* monoclinic NaAuTe [P2<sub>1</sub>/m]: r2SCAN meta-GGA computed E<sub>g</sub>^dir 1.96 eV
* HgW2S4 [P-6m2]: HSE06 hybrid DFT computed E<sub>g</sub>^dir 2.25 eV
* monoclinic GeAs (germanium arsenide) [P2/m]: r2SCAN with independent particles and optB86b-vdW's gap, where absorption reaches 1 per μm (remark: by direct transitions alone, 0.66 eV above the indirect gap) photon energy at α = 1 × 10⁴ cm⁻¹ 1.18 eV
* tetragonal AtCl<sub>4</sub> [I4<sub>1</sub>/amd]: r2SCAN+rVV10 mean atomic volume 30.3 Å³ per atom
* orthorhombic Cs<sub>2</sub>Te<sub>3</sub> [Cmc2<sub>1</sub>]: r2SCAN meta-GGA net magnetic moment μ 0.00 μB per atom
* cubic LaYb [Pm-3m]: r2SCAN with the coupling to phonons γ (r2SCAN) 12.92 mJ/(mol K²)
* hexagonal Zr<sub>6</sub>CoBi<sub>2</sub> [P-62m]: DFT (PBEsol) ρ<sub>ph</sub>(300 K) along the most conductive axis 29.85 uOhm cm, ratio of the resistivity along the least conductive direction to that along the most conductive 4.68, phonon-limited electrical resistivity at 77 K from the Ziman formula 11.19 uOhm cm, relative temperature coefficient of the electron-phonon resistivity, d(ln ρ)/dT, at room temperature 0.35 % per K, Drude relaxation time at room temperature 8.2 fs, DFT-PBEsol intraband plasma frequency 3.08 eV
* trigonal RuIrBeO [P3m1]: r2SCAN meta-GGA mean atomic volume 10.5 Å³ per atom
* BaCaCdSb2 [Cmc21]: r2SCAN+rVV10 mass per unit volume 5.40 g/cm3, energy relative to the most stable decomposition products -50 meV/atom, cohesive energy (E<sub>coh</sub>) 3.34 eV/atom
* orthorhombic CsAu<sub>2</sub>PS<sub>4</sub> [I222]: r2SCAN meta-GGA clamped-ion permittivity ε<sub>∞</sub> computed with the r2SCAN functional 4.94
* hexagonal ZrNiAl [P-62m], wavelength: 633, thickness: 10: r2SCAN meta-GGA C* (CIE L*C*h) 2, flat-surface solar absorptance 43 %, luminous transmittance in daylight (10 nm film) 17 %, hyperbolic window width ΔE 0.29 eV, reflectance contrast between polarisations at 633 nm 2 points, average 400–700 nm optical absorption per particle volume for a small spherical nanoparticle in water 11.6 μm² per μm³
* monoclinic cesium hexabromobismuthate(III): r2SCAN, of the electrons alone optical anisotropy Δn 0.021, optical refractive index 1.812
* orthorhombic Au<sub>2</sub>Cd [Immm]: r2SCAN meta-GGA formation enthalpy -0.16 eV/atom
* tetragonal LaAu<sub>5</sub>In [I-4m2]: phonons alone in r2SCAN, at 300 K electron λ<sub>mfp</sub> (300 K, r2SCAN) 5.5 nm
* orthorhombic K<sub>2</sub>PdH<sub>2</sub> [Fdd2]: r2SCAN meta-GGA mass per unit volume 2.59 g/cm3, cohesive energy (E<sub>coh</sub>) 2.37 eV/atom
* monoclinic Na<sub>2</sub>SnSe<sub>3</sub> [Cc]: r2SCAN+rVV10 maximum thickness-mode coupling k_t² for longitudinal bulk acoustic waves 4.3 %, maximum longitudinal piezoelectric stress coefficient 0.31 C m⁻², highest e<sub>31</sub>,f of a substrate-clamped film 0.35 C m⁻², largest ratio of the squared effective piezoelectric coefficient e<sub>31</sub>,f to the absolute permittivity 1.7 GPa, d<sub>h</sub> 13.5 pC/N, maximum thickness-shear mode (TSM) coupling k² 11.7 %
* tetragonal CdInAlTe<sub>4</sub> [I-4]: G0W0 from r2SCAN lowest direct E<sub>g</sub>^QP (G0W0 from r2SCAN) 2.45 eV, offset of the smallest direct gap above the band gap in G0W0 starting from r2SCAN 0.00 eV
* rhombohedral HfSe<sub>2</sub> (hafnium diselenide) [R-3m]: r2SCAN+D4 formation enthalpy -1.53 eV/atom
* orthorhombic LiCu<sub>2</sub>VS<sub>4</sub> [Fmm2]: Slack's formula on r2SCAN's elastic constants κ<sub>lat</sub> at room temperature from Slack's equation 1.3 W/(m K)
* tetragonal LaZnPO [P4/nmm]: PET-MAD, quasi-harmonic to first order (on a structure that the potential relaxed and DFT didn't) α<sub>L</sub> (directional avg., 300 K, ML potential) 10.2 ×10⁻⁶ K⁻¹, mean α<sub>L</sub> (ML potential, 300–1000 K) 10.9 ×10⁻⁶ K⁻¹, MLIP-predicted mode-averaged Gruneisen parameter at room temperature 1.12, axial thermal expansivity along a at room temperature using a machine-learned force field 10.4 ×10⁻⁶ K⁻¹, α<sub>b</sub> (300 K, MLIP) 10.4 ×10⁻⁶ K⁻¹, α<sub>c</sub> (300 K, MLIP) 9.8 ×10⁻⁶ K⁻¹
* rhombohedral La<sub>2</sub>NCl [R-3m]: PBEsol with the coupling to phonons linear specific heat coefficient 2.50 mJ/(mol K²)
* Rb2AgScF6 [R-3]: r2SCAN+rVV10 mean atomic volume 16.7 Å³ per atom
* rhombohedral LiZn<sub>4</sub>N<sub>3</sub> [R-3m]: r2SCAN meta-GGA mean atomic volume 11.2 Å³ per atom
* monoclinic NaHCl<sub>2</sub> [C2/m]: r2SCAN+rVV10 formation enthalpy -1.36 eV/atom
* cubic Rb<sub>2</sub>NiCl<sub>6</sub> [Fm-3m]: the Bethe-Salpeter equation (on r2SCAN's bands) S<sub>1</sub> exciton binding energy (BSE) 0.911 eV, energy of the first bright exciton relative to the lowest singlet exciton 864 meV, exciton singlet–triplet splitting 286.6 meV
* monoclinic AlIBr<sub>2</sub> [Cm]: HSE06 hybrid DFT computed E<sub>g</sub>^dir 3.61 eV
* triclinic Lu<sub>3</sub>Ge<sub>2</sub>F<sub>17</sub> [P-1]: r2SCAN meta-GGA mass per unit volume 5.46 g/cm3, energy relative to the most stable decomposition products 43 meV/atom, cohesive energy (E<sub>coh</sub>) 5.15 eV/atom
* cubic ScMgAu<sub>2</sub> [Fm-3m], wavelength: 633, thickness: 10: PBEsol, for the best-conducting or the mean polarisation (remark: above a zero of ε1 at 3.72 eV that is too damped to count) lowest plasmon resonance energy (max-conductivity or avg. polarization) 10.56 eV
* tetragonal ThPtAu [I4/mmm]: r2SCAN meta-GGA formation enthalpy -1.04 eV/atom
* cubic La<sub>4</sub>AgCd<sub>3</sub> [Im-3m]: r2SCAN meta-GGA mass per unit volume 6.97 g/cm3, energy relative to the most stable decomposition products 14 meV/atom, total DOS at the Fermi energy 0.97 per eV per atom
* orthorhombic TaSe<sub>4</sub> [Cccm]: a learned potential energy above this crystal of the lowest-lying other polymorph found in a search (ML potential only, both structures optimized) -33 meV/atom
* rhombohedral AcBrF<sub>2</sub> [R-3m]: r2SCAN+rVV10 net magnetic moment μ 0.00 μB per atom